First-principles data

1. MgBi$_4$O$_9$ (P2/c): r2SCAN strongest IR peak position 323 cm-1, highest infrared intensity among the vibrational modes 1818 km/mol, total IR intensity 11989 km/mol, highest longitudinal-optic (LO) polar mode frequency 657 cm-1
2. Sr2ZnO3 (Pnma), electrons: HSE06+SOC thermoelectric power at 600 K and a carrier density of 1e+18 cm⁻³ -446 μV/K, thermoelectric power at 600 K and a carrier density of 1e+19 cm⁻³ -253 μV/K, thermoelectric power at 600 K and a carrier density of 1e+20 cm⁻³ -93 μV/K
3. strontium thiogallate (SrGa$_2$S$_4$) (Cccm): r2SCAN energy above the convex hull 14 meV per atom, cohesive energy 4.12 eV atom⁻¹, theoretical density 3.53 g/cm^3
4. omeiite (OsAs$_2$) (Pnnm): r2SCAN rms vibrational amplitude of Os in the a direction at 298 K 0.049 angstrom, rms displacement u$_{rms}$ of Os along [010] at T = 298 K 0.047 angstrom, rms displacement of Os along c at 298 K 0.048 angstrom, rms vibrational amplitude of As in the a direction at 298 K 0.054 angstrom, rms displacement u$_{rms}$ of As along [010] at T = 298 K 0.055 angstrom, rms displacement of As along c at 298 K 0.060 angstrom
5. Bi$_2$Ca$_2$Ba$_2$Se (I4/mmm), electrons in the conduction band: r²SCAN+SOC (remark: The undoped crystal's own electrons and holes change the coefficient by 10 μV/K or more up to 10¹⁸ per cm³ at 600 K and up to 10¹⁹ at 900 K, and the second set's often at heavier doping and lower temperature too. Those values hang on the gap, and on giving electrons and holes the same relaxation time. r2SCAN usually makes a gap too narrow. HSE06 gives these bands a gap of 0.45 eV) peak τ-scaled power factor σS²/τ at 900 K under the constraint abs(S) ≥ 100 μV K⁻¹ 13 ×10¹⁰ W/(m K² s)
6. InAuS$_2$ (P6$_3$/mmc), at a temperature of 300 K: r2SCAN median speed of the phonons responsible for heat conduction along the hardest heat-flow direction 1.4 km/s, median lifetime of phonons carrying heat along the worst-conducting direction 41 ps
7. SnGa$_2$MgAs$_4$ (I$\bar{4}$2m), at a temperature of 600 K: r²SCAN+rVV10 single-grain lattice thermal conductivity κ$_l$ (a axis, 100 nm grain) 4.0 W/(m·K), κ$_L$ ∥ b (within one 100 nm grain) 4.0 W/(m·K), lattice thermal conductivity along the c axis within a single 100 nm grain 3.5 W/(m·K)
8. CuHoS$_2$ (Pnma): r2SCAN mean Ho on-site force constant 134 N/m, mean Cu on-site force constant 49 N/m, mean S on-site force constant 126 N/m
9. NiKPS$_4$ (P4$_2$/mnm), at a temperature of 300 K: r²SCAN+rVV10 single-grain lattice thermal conductivity κ$_l$ (a axis, 100 nm grain) 1.6 W/(m·K), κ$_L$ ∥ b (within one 100 nm grain) 1.6 W/(m·K), lattice thermal conductivity along the c axis within a single 100 nm grain 0.38 W/(m·K)
10. mercury tungstate (HgWO$_4$) (C2/c), at a temperature of 300 K: r2SCAN force from third-order IFCs as % of that from second-order IFCs at classical thermal displacements 15, percent of heat-carrying phonon scattering due to four-phonon processes 15, tunnelling contribution as a percentage of thermal conductivity 6
11. manganese pyroantimonate (Mn$_2$Sb$_2$O$_7$) (Fd$\bar{3}$m): r²SCAN+U highest lattice vibrational frequency 880 cm-1, mean vibrational frequency 354 cm-1, Debye temperature Θ$_D$ based on the mean phonon frequency ⟨ω⟩ 679 K, largest frequency gap in the phonon band structure 126 cm-1, E$_{ZPE}$ 65.8 meV per atom, specific heat at constant volume at 298 K 0.452 J/(g K)
12. strontium hypophosphite (Sr(H$_2$PO$_2$)$_2$) (C2/c): r²SCAN+rVV10 and r²SCAN α$_e$ 4.14, electron polaron binding energy 219 meV, polaron-renormalized electron effective mass 5.5 m_e, Fröhlich coupling constant α for holes 5.42, h⁺ polaron binding energy 293 meV, effective LO phonon energy ħω_LO 50 meV